{"formula": "orthorhombic AsCsO6Te", "sg": "Imma, no. 74", "xc": "r²SCAN", "bulk modulus B0 [GPa]": 146}
{"formula": "trigonal Cu2LiP2U", "sg": "P-3m1, no. 164", "xc": "GGA-PBE", "largest local moment [μB]": 2.20, "saturation magnetic polarisation Js [T]": 0.35, "unsigned degree of spin polarisation at EF [%]": 59, "ferromagnetic stabilization energy relative to the lowest competing magnetic order [meV per magnetic atom]": 4}
{"formula": "rhombohedral CsRbSe", "sg": "R-3, no. 148", "xc": "GGA-PBE", "calculated energy band gap [eV]": 1.20}
{"formula": "tetragonal H7KTc", "sg": "I4/mmm, no. 139", "xc": "r²SCAN", "formation energy [eV/atom]": -0.11}
{"formula": "monoclinic CrMnO4", "sg": "P21/c, no. 14", "case": "transition: Curie", "xc": "r2SCAN disordered spins, mean field", "Curie temperature TC in the mean-field approximation from the spin-disordered state [K]": 35}
{"formula": "hexagonal B2EuF2O3", "sg": "P63cm, no. 185", "xc": "r²SCAN", "V/N [Å³/atom]": 9.9}
{"formula": "SmPd3Tl5", "sg": "Amm2", "xc": "r²SCAN", "remark": "4f moments left out", "net magnetic moment μ [Bohr magnetons per atom]": 0.00}
{"formula": "triclinic Br6LiMn2", "sg": "P1, no. 1", "xc": "r2SCAN+rVV10", "formation energy [eV/atom]": -1.21}